DFT results

## TiN(100) (clean surface), reaction [C5H7O2]* + Zr(NMe2)4 → NMe2* + [C5H7O2]Zr(NMe2)3* (Zr(NMe2)4 = tetrakis(dimethylamido)zirconium) at a full inhibitor layer of acetylacetone (enol) (bound by Hacac → C5H7O2* + ½ H2; 3.4 per nm²), less one molecule per cell,, 1.78 nm² periodic slab model
r2SCAN+rVV10 results
length of the reacting Zr–O bond in the transition-state structure: 2.23 Å
length of the reacting N–Ti bond in the transition-state structure: 2.01 Å
length of the reacting Zr–N bond in the transition-state structure: 2.97 Å